First-principles data

## zircon-type hafnium silicate, vacancy–Ti complex (V_O–Ti_Hf), charge +1, spin 1/2, about Cs symmetry, nucleus: Si with 4 O at 1.62 to 1.63 Å, 3.46 Å from the atom with the most spin
PBEsol on HSE06 geometries results
remark: the isotropic part lacks core polarization
isotropic ²⁹Si hyperfine parameter A_iso: -7.54 MHz
²⁹Si dipolar hyperfine coupling T (A∥ = a_iso + 2T): -0.70 MHz

## 3C-silicon carbide, H–C complex (Hᵢ–C_Si), 3C polytype, charge 0, spin 1/2, about C3v symmetry, nucleus: Si with 4 C at 1.87 to 1.95 Å, 3.06 Å from the atom with the most spin, mean of 6 alike
DD-PBE0 on HSE06 geometries results
remark: the isotropic part lacks core polarization
isotropic ²⁹Si hyperfine parameter A_iso: -10.3 MHz
²⁹Si dipolar hyperfine coupling T (A∥ = a_iso + 2T): -1.88 MHz

## diamond cubic Si [Fd-3m], vacancy of Si next to interstitial Li, charge +1, spin 1, about C3v symmetry, nucleus: Si with 4 Si at 2.35 to 2.39 Å, 6.68 Å from the atom with the most spin, mean of 3 alike
PBEsol on HSE06 geometries results
remark: the isotropic part lacks core polarization
isotropic ²⁹Si hyperfine parameter A_iso: 0.56 MHz
²⁹Si dipolar hyperfine coupling T (A∥ = a_iso + 2T): 0.34 MHz

## alpha-quartz silica, substitutional Cd impurity at the Si site (Cd_Si), charge +1, spin 3/2, about C1 symmetry, nucleus: Si with 4 O at 1.59 to 1.67 Å, 4.01 Å from the atom with the most spin
HSE06 hybrid DFT results
remark: a lower, rearranged state exists; the isotropic part lacks core polarization
isotropic ²⁹Si hyperfine parameter A_iso: 12.5 MHz
²⁹Si dipolar hyperfine coupling T (A∥ = a_iso + 2T): -0.37 MHz

## w-aluminum nitride, Ti–Si complex (Ti_Al–Si_Al), charge 0, spin 1, about C1 symmetry, nucleus: Si with 4 N at 1.72 to 1.79 Å, part of the defect, 3.17 Å from the atom with the most spin
PBEsol on HSE06 geometries results
remark: the isotropic part lacks core polarization
isotropic ²⁹Si hyperfine parameter A_iso: -26.6 MHz
²⁹Si dipolar hyperfine coupling T (A∥ = a_iso + 2T): -0.51 MHz

## beta-Si3N4 [P63/m], P on Si's site next to Ti on Si's site, charge -2, spin 1/2, about C1 symmetry, nucleus: Si with 4 N at 1.68 to 1.75 Å, 3.1 Å from the atom with the most spin, the higher in isotropic coupling's size of 2 such
r2SCAN on HSE06 geometries results
remark: the isotropic part lacks core polarization
isotropic ²⁹Si hyperfine parameter A_iso: -36.9 MHz
²⁹Si dipolar hyperfine coupling T (A∥ = a_iso + 2T): -1.68 MHz

## zinc-blende SiGe, substitutional Ag impurity at the Si site (Ag_Si), an ordered alloy, charge -2, spin 1/2, about C1 symmetry, nucleus: Si with 4 Ge at 2.39 to 2.41 Å, 6.06 Å from the atom with the most spin
DD-PBE0 on HSE06 geometries results
remark: the isotropic part lacks core polarization
isotropic ²⁹Si hyperfine parameter A_iso: -17.9 MHz
²⁹Si dipolar hyperfine coupling T (A∥ = a_iso + 2T): -3.18 MHz